{"compound": "BaInPdSn2", "system": "(100)-oriented film, slab thickness of about 10 Å, indexed in the ordered cell, In atoms nearest the surface replaced with Al", "method": "DFT-LDA", "calculated band gap [eV]": 0.00}
{"compound": "orthorhombic CdHg4S4Se", "space_group": "Imm2", "method": "HSE06 hybrid DFT", "calculated band gap [eV]": 0.50}